gaseous GeMeF2 (name: difluoro(methyl)germanium) was studied in binary-encounter-Bethe (BEB) theory on G0W0 levels//ωB97X-D3(BJ) (remark: not checked against measurements), where its electron energy at the peak of the ionization cross section equals 90 eV.
Li on Zr's site in HfZrO4 (space group P-1) (an ordered alloy, with the pure elements as reservoirs) was studied in r2SCAN with HSE06 band edges (remark: an unsure finite-size correction; not checked against measurements), where its formation energy with Fermi level in mid gap equals 7.35 eV and its most stable charge with Fermi level in mid gap equals -3 e.
Within optB88-vdW//rev-vdW-DF2, the reaction Al(iPr-amd)(C2H5)2* → Al(C2H5)2* + iPr-amd* on Al/Cu-terminated η2-CuAl(001) (axes b < c < a) (iPr-amd: N,N'-diisopropylacetamidinate) (remark: the same calculation in rev-vdW-DF2 missed its lab check) is found to have an activation barrier from the adsorbed reactant of 0.15 eV and an energy of the transition state relative to the gas-phase reactant of -1.36 eV.
Within binary-encounter-Bethe (BEB) theory on Hartree-Fock orbitals with an ωB97M-V threshold, gaseous BPhCl2 (name: dichloro(phenyl)borane) (remark: not checked against measurements) is found to have an electron energy at the peak of the ionization cross section of 74 eV.
V_P near the interface of Al2O3 with the In-terminated (001) face of InP (1.9 Å into the InP from interface 2, the lower cation-terminated (001) face of InP against Al2O3, at a site bonded to 4 In) was studied in HSE06 (remark: one site in one model), where its net spin moment (charge state -1) equals 0.00 μB and its shortest distance across the vacancy, In-In (charge state -1) equals 3.01 Å.
Within r2SCAN+rVV10, a short-circuited Pd(111)/wurtzite Ga0.67Sc0.33N(0001)/Pd(111) capacitor (8 cation layers thick, ordered alloy with minority cations in zigzag chains, fcc Pd strained to match the film, abrupt interfaces, single domain) (remark: the same calculation in HSE06 missed its lab check) is found to have an electron barrier (interface that the polarization points away from) of 2.26 eV, an electron barrier (interface that the polarization points toward) of 2.11 eV, a hole barrier (interface that the polarization points away from) of 1.22 eV and a hole barrier (interface that the polarization points toward) of 1.37 eV.
Within RPBE on r2SCAN geometries, Sc diffusing by the vacancy mechanism in trigonal Ta2N (space group P-31m) (Ta-site species + V_Ta pair, chemical-potential range cut off by elemental precipitation or spontaneous vacancies, stability against other compounds not imposed) (remark: the same calculation in r2SCAN missed its lab check; diffusion in real samples may be far faster) is found to have an activation energy of diffusion with equilibrium vacancies (Ta-rich) of 5.79 eV and an activation energy of diffusion with equilibrium vacancies (N-rich) of 4.62 eV.
Within HSE06, an O vacancy with added H near the interface of Al2O3 on Ge(001) (0.4 Å into the amorphous Al2O3 from interface 1, the upper (001) face of Ge against Al2O3) (remark: one site in one model; includes a wider rearrangement of the stack; not checked against measurements) is found to have a passivation reaction energy (negative if exothermic) exchanging atoms with H2 molecules (Fermi level at mid-gap of Ge) of -0.92 eV.
Within r²SCAN, GaAs (F-43m) with Pb replacing 3.12% of the Ga atoms (6.9×10²⁰ cm⁻³) (neutral dopants arranged periodically, fixed undoped r2SCAN cell, without spin-orbit interaction) (remark: not checked against measurements; its carriers are neither clearly free nor bound) is found to have a magnetic moment per dopant of 0.25 μB, a magnetic moment on Pb of 0.03 μB and a magnetic moment on Pb's neighbors of 0.09 μB.
Within HSE06, Y on Zr's site in monoclinic ZrO2 (space group P21/c) (charge 0, spin 1/2, about C1 symmetry, nucleus: Zr with 7 O at 2.05 to 2.25 Å, 2.17 Å from the atom with the most spin) (remark: a lower, rearranged state exists; the isotropic part is numerically unsure by about 3 MHz; the isotropic part lacks core polarization) is found to have a principal ⁹¹Zr hyperfine value (smallest in size) of 9.86 MHz, a principal ⁹¹Zr hyperfine value (middle in size) of 10.8 MHz and a principal ⁹¹Zr hyperfine value (largest in size) of 12.1 MHz.
a Ga dangling bond back-bonded to three As atoms near the Al2O3/In0.5Ga0.5As(110) interface (1.2 Å into the In0.5Ga0.5As from interface 1, the upper (110) face of In0.5Ga0.5As against Al2O3, total charge 0, reaction: Ga-H + H′2 → Ga-H′ + HH′) was studied in r2SCAN+rVV10 + transition-state theory with a kT/h prefactor (remark: one path at one site in one model; not checked against measurements), where its log10 of the zero-point-corrected forward rate per second (at 125 °C) equals 3.4, its log10 of the zero-point-corrected forward rate per second (at 400 °C) equals 7.5, its log10 of the zero-point-corrected reverse rate per second (at 125 °C) equals -3.0 and its log10 of the zero-point-corrected reverse rate per second (at 400 °C) equals 3.8.
Within transition-state theory on rev-vdW-DF2 with r2SCAN+rVV10's prefactor, a lone Sn adatom on the H-terminated 4H-SiC(0001) surface, one H per top-layer Si (remark: the same calculation in r2SCAN+rVV10 missed its lab check on barriers; only a scale, as the barrier is under 3 kT) is found to have a rate per path of hopping in the easiest direction (250 °C) of 4e+10 s⁻¹ and a rate per path of hopping in the easiest direction (400 °C) of 7.2e+10 s⁻¹.
Nb_2 on bare Ge(100)-p(2×2) featuring buckled surface dimers, no passivation was studied in r2SCAN+rVV10 (remark: this method missed its lab check; reactions weren't searched for, so a lower one may exist), where its energy of a form that breaks surface bonds, relative to the lowest intact form equals -0.77 eV.
Within HSE06, a N dopant on an O site adjacent to a Ga vacancy defect in β-Ga2O3 (Ga site: 4-fold O coordination, mean distance 1.84 Å, O site: 3-fold Ga coordination, mean distance 1.87 Å, net moment 0 μB (q = +2) and 1 μB (q = +1)) (remark: one charge is never the lowest (negative U); the same atoms are lower as another defect; it has rearranged away from the named sites; the host also self-traps holes; such energies were too low in their lab check) is found to have a vertical emission energy if radiative (hole capture at charge +1) of 0.98 eV.
a regular Si-Si bond with added H and OH near the interface of SiO2 on Si0.75Ge0.25(001) strained to Si (1.6 Å into the Si0.75Ge0.25 from interface 1) was studied in TASK (remark: one site in one model; one charge is only metastable; a lower structure may be missing; its depth differs with its charge; the same calculation in HSE06 missed its lab check), where its transition level above valence band of Si0.75Ge0.25 (+2/+1) equals -0.67 eV, its transition level above valence band of Si0.75Ge0.25 (+2/0) equals -0.57 eV and its transition level above valence band of Si0.75Ge0.25 (+1/0) equals -0.48 eV.
Within ωB97X-D3(BJ), the transition state of the gas-phase oxidative addition Pt(CH3)2(CO)2 + CH4 → PtH(CH3)3(CO)2 (singlet path) is found to have a C-H distance (breaking bond) of 1.52 Å, a C-H Mayer bond order (breaking bond) of 0.46, a Pt-C distance (forming bond) of 2.25 Å, a Pt-C Mayer bond order (forming bond) of 0.52, a Pt-H distance (forming bond) of 1.64 Å and a Pt-H Mayer bond order (forming bond) of 0.50.